* Ge(100) slab with N surface coverage of 12.5 atoms per square nanometre, built from the bare p(2×2) surface with buckled dimers, reaction N(g) → N(surface), 1.28 nm² slab cell: RPBE//r²SCAN+rVV10 (remark: r2SCAN+rVV10 missed its lab check on metals; a rebuilt layer, which a real surface needn't reach) mean ΔE_rxn from zero up to this coverage -4.59 eV
* amorphous SiO₂ at a free-OH density of 1.4 nm⁻², ligand transfer O* + SF4 → O-SF3* + F*, which hands F to a top Si atom (originally bonded to 4 O), 1.45 nm² slab cell: transition-state theory on rev-vdW-DF2//r²SCAN+rVV10 (remark: not checked against measurements; one patch of a glass that a learned potential made; the site is in a strained three-membered ring; the surface is metastable, as it has a lower form) log10 of the pseudo-first-order rate constant in s⁻¹ per free site, from the gas at 1 Torr and 150 °C -2.7, log10 of the pseudo-first-order rate constant in s⁻¹ per free site, from the gas at 1 Torr and 250 °C -2.1, log10 of the pseudo-first-order rate constant in s⁻¹ per free site, from the gas at 1 Torr and 350 °C -1.7, log10 of the surface reaction rate constant in s⁻¹ at 150 °C, from the adsorbed state 4.0, log10 of the surface reaction rate constant in s⁻¹ at 250 °C, from the adsorbed state 5.4, log10 of the surface reaction rate constant in s⁻¹ at 350 °C, from the adsorbed state 6.3
* Ni substituting for Al at the asymmetric 35.4° grain boundary (1 -4 1)/(-11 -4 5) (Σ27) in CsCl-type NiAl, lowest arrangement found, 3.83 antisite atoms per nm²: r2SCAN (remark: not checked against measurements) average segregation energy per antisite atom relative to a substitutional site in bulk NiAl (negative if bound) -0.61 eV
* CH₃F adsorbate on PtSi(011) with Si termination, indexed with axes b < a < c: detailed balance with unit sticking on optB88-vdW//rev-vdW-DF2 (remark: the same calculation in rev-vdW-DF2 missed its lab check on binding energies) log10 k_des(200 °C) in s⁻¹ 11.6, log10 k_des(300 °C) in s⁻¹ 11.9, log10 k_des(400 °C) in s⁻¹ 12.0
* an O vacancy in amorphous Ga2O3, 180-atom sample no. 7, Fermi level at the conduction band minimum, against ½O2: DD-PBE0 (remark: a learned potential made the glass; not checked against measurements; corrected for the glass's own relaxation) ΔE_f(min) + ΔE_m(long-range) for charge state +2 5.95 eV
* CHCCHCCHCO* → CHCCHCCH* + CO* on Ru(0001): RPBE//rev-vdW-DF2 (remark: not checked against measurements) reaction energy E_rxn, non-interacting separate adsorbates -0.50 eV
* gallium(III) arsenide (GaAs), Al interstitial defect, in the lowest-energy configuration along its migration path: PBEsol (remark: a rival form or path lies close; the same calculation in r2SCAN missed its lab check) P_min (q = +1, E_F at VBM), lowest principal value of the elastic dipole tensor P_ij (P > 0 for expansion) 7.7 eV, P_2 (principal elastic dipole components ordered P_1 ≤ P_2 ≤ P_3, positive = expansive), q = +1, E_F = E_VBM 9.2 eV, maximum principal elastic dipole, charge +1, E_F − E_VBM = 0 (positive for expansion) 9.2 eV
* pristine Rh(111), surface Rh atom (bonded to 9 Rh, and to S of the adsorbate; 0.1 Å above the adsorbate-free surface's top heavy atom; one of 2 alike) beside intact adsorbed SF4, surface coverage 1.01 nm⁻²: RPBE ΔSCF on r²SCAN+rVV10 geometries (remark: its lab check passed, but had no case like this) Rh 3d5/2 binding energy (referenced to the Fermi level, calibrated to one measured line) 306.93 eV, Rh 3d5/2 chemical shift referenced to the substrate's own Rh 3d5/2 line -0.29 eV